Q: What does r2SCAN give for CaRu2Ge2 [I4/mmm]?
A: The fraction of incident solar radiation absorbed by a flat surface is 51 %, the −ε1/ε2 at 633 nm is 0.00, the reflectivity at 633 nm is 44 %, the light transmittance τv of a layer of thickness 10 nm under daylight illumination is 33 %, the reflectance difference between polarizations at 633 nm is 7 points and the intermediate-to-maximum principal plasma frequency ratio is 1.

Q: What does r2SCAN give for RbSrRh4As4 [Cmmm]?
A: The fraction of incident solar radiation absorbed by a flat surface is 56 %, the −ε1/ε2 at 633 nm is 0.00, the reflectivity at 633 nm is 36 %, the light transmittance τv of a layer of thickness 10 nm under daylight illumination is 31 %, the reflectance difference between polarizations at 633 nm is 9 points and the imaginary part of the interband dielectric function averaged over 800–2500 nm is 13.8.

Task: estimate the r2SCAN result for SrCu2Si2 [I4/mmm, no. 139].
Answer: fraction of incident solar radiation absorbed by a flat surface 44 %, −ε1/ε2 at 800 nm 0.72, reflectivity at 800 nm 59 %, light transmittance τv of a layer of thickness 10 nm under daylight illumination 43 % and reflectance difference between polarizations at 800 nm 25 points

Task: estimate the r²SCAN+rVV10 result for Ca2NbON2 [P-3m1, no. 164].
Answer: fraction of incident solar radiation absorbed by a flat surface 64 %, −ε1/ε2 at 1550 nm 4.41, reflectivity at 1550 nm 68 %, light transmittance τv of a layer of thickness 10 nm under daylight illumination 56 %, reflectance difference between polarizations at 1550 nm 73 points and intermediate-to-maximum principal plasma frequency ratio 1

Task: estimate the r2SCAN result for YMgPt2 [Fm-3m, no. 225].
Answer: fraction of incident solar radiation absorbed by a flat surface 24 %, −ε1/ε2 at 633 nm 2.30, reflectivity at 633 nm 82 %, light transmittance τv of a layer of thickness 10 nm under daylight illumination 53 %, reflectance difference between polarizations at 633 nm 0 points and intermediate-to-maximum principal plasma frequency ratio 1

Q: What does r2SCAN give for Ti2NbSb [P42/mmc, no. 131]?
A: The fraction of incident solar radiation absorbed by a flat surface is 41 %, the −ε1/ε2 at 633 nm is 0.04, the reflectivity at 633 nm is 58 % and the light transmittance τv of a layer of thickness 10 nm under daylight illumination is 20 %.

Q: What does r2SCAN give for AuSb7Te [P3m1]?
A: The fraction of incident solar radiation absorbed by a flat surface is 26 %, the −ε1/ε2 at 633 nm is 0.73, the reflectivity at 633 nm is 76 %, the light transmittance τv of a layer of thickness 10 nm under daylight illumination is 14 %, the reflectance difference between polarizations at 633 nm is 2 points and the imaginary part of the interband dielectric function averaged over 800–2500 nm is 75.1.

Q: What does r2SCAN give for Mg5Hg3 [P63/mcm]?
A: The fraction of incident solar radiation absorbed by a flat surface is 19 %, the −ε1/ε2 at 633 nm is 1.17, the reflectivity at 633 nm is 79 %, the light transmittance τv of a layer of thickness 10 nm under daylight illumination is 18 %, the reflectance difference between polarizations at 633 nm is 2 points and the intermediate-to-maximum principal plasma frequency ratio is 0.90.

Task: estimate the r²SCAN+rVV10 result for Sc3In2Se4 [P-3m1, no. 164].
Answer: fraction of incident solar radiation absorbed by a flat surface 52 %, −ε1/ε2 at 633 nm 0.00, reflectivity at 633 nm 29 %, light transmittance τv of a layer of thickness 10 nm under daylight illumination 52 % and reflectance difference between polarizations at 633 nm 2 points

Q: What does r2SCAN give for Pd4ZnAl3 [R3, no. 146]?
A: The fraction of incident solar radiation absorbed by a flat surface is 37 %, the −ε1/ε2 at 633 nm is 0.32, the reflectivity at 633 nm is 57 %, the light transmittance τv of a layer of thickness 10 nm under daylight illumination is 35 % and the reflectance difference between polarizations at 633 nm is 1 points.

Q: What does r2SCAN give for ordered LiMgHg0.5Cd2.5 [R-3m, no. 166]?
A: The fraction of incident solar radiation absorbed by a flat surface is 17 %, the −ε1/ε2 at 300 nm is 1.86, the reflectivity at 300 nm is 73 %, the light transmittance τv of a layer of thickness 10 nm under daylight illumination is 21 %, the reflectance difference between polarizations at 300 nm is 1 points and the intermediate-to-maximum principal plasma frequency ratio is 1.

Q: What does r2SCAN give for Na2Mg11Ga6 [R-3m, no. 166]?
A: The fraction of incident solar radiation absorbed by a flat surface is 22 %, the −ε1/ε2 at 350 nm is 2.14, the reflectivity at 350 nm is 79 %, the light transmittance τv of a layer of thickness 10 nm under daylight illumination is 19 %, the reflectance difference between polarizations at 350 nm is 8 points and the intermediate-to-maximum principal plasma frequency ratio is 0.85.